bare copper(111), RuO4 adsorbed on a full inhibitor layer of 1,2,4-triazole (bound by triazole → C2H2N3* + ½ H2; 5.4 per nm²), 1.48 nm² surface unit cell; r2SCAN+rVV10 (remark: it binds more strongly between the inhibitors); shortest distance from the molecule's Ru to an inhibitor's N 2.89 Å; height of the precursor's Ru above the undisturbed layer's top heavy atom 2.5 Å; net Bader charge of the adsorbed molecule -0.07 e